Task: estimate the r2SCAN meta-GGA result for Ag2H6LiRh in P-3m1, trigonal.
Answer: volume per atom 12 Å3/atom

Task: estimate the DFT (PBEsol) result for Co2HfSi2 in I4/mmm, tetragonal (-2% (110) biaxial strain) (remark: without LO-TO splitting).
Answer: highest phonon wavenumber at q = 0 (without LO–TO splitting) 561 cm⁻¹

Task: estimate the r2SCAN meta-GGA result for PdSeTe in P3m1, trigonal.
Answer: mean density of states in a window of roughly ±0.2 eV centred on EF 0.410 states/eV per atom, ⟨vF⟩ 6.069 10⁵ m/s, isotropically averaged Drude plasma energy 4.715 eV, intraband plasma frequency ωp (E ∥ ab) 4.872 eV, c-axis Drude plasma frequency 4.383 eV and orientation-averaged ρλ product 15.91 10⁻¹⁶ Ω m²

Q: What does GFN1-xTB (tight binding) give for B4N2PAs in R3m (-1.5% uniaxial strain along [0001])?
A: The volume per atom is 9 Å3/atom.